compound, space group, case, method, remark, result
NaYOsH6, "F-43m, cubic", at 12 GPa, LDA, -, mean electronic relative permittivity 5.704; long-wavelength refractive index (mean over directions) 2.388; birefringence (extraordinary less ordinary index) 0.000
B20 PtAl, P213, -, LDA, -, volume 14.2 Å³ per atom
CaMgPd2Si2, "P-3m1, trigonal", -, PBEsol, -, lowest optical phonon at the zone centre (negative if imaginary) 86.36 cm⁻¹; resistivity from phonons at 300 K (in the basal plane) 12.82 μΩ cm; resistivity from phonons at 300 K (along c) 75.88 μΩ cm; electron-phonon coupling constant λ 0.565; electrons' mean free path at 300 K 7.234 nm
TaV2W3, "Amm2, orthorhombic", -, HSE06, without LO-TO splitting, top optical phonon 274 cm⁻¹
NaLaSeS, C2/m, -, r²SCAN, -, static permittivity 14.1
Na2BaSiS4, I-42m, -, HISS, -, theoretical band gap 4.41 eV
Y2Co3Al, "R-3m, rhombohedral", -, vdW-DF-cx, -, density of states within about 0.4 eV of the Fermi level 1.198 states/eV per atom
RhGa2In, "I-4m2, tetragonal", -, PBEsol, -, theoretical band gap 0.00 eV